NiSi2 (Fm-3m), dissolved La, rich limits set by the pure elements or spontaneous vacancies, ignoring other compounds by optB86b-vdW on r²SCAN geometries (remark: the same calculation in r2SCAN missed its lab check; this route is in doubt) -> Q (V_Si mechanism, equilibrium, Ni-rich, from the most stable site) -0.88 eV, equilibrium E_a for Si-vacancy-assisted diffusion from the ground-state site, Si-rich -0.39 eV
ZrSi2 (Cmcm), dissolved Zn, rich limits set by the pure elements or spontaneous vacancies, ignoring other compounds by optB86b-vdW on r²SCAN geometries (remark: the same calculation in r2SCAN missed its lab check) -> Q (V_Si mechanism, equilibrium, Zr-rich, from the most stable site) 1.41 eV, equilibrium E_a for Si-vacancy-assisted diffusion from the ground-state site, Si-rich 2.41 eV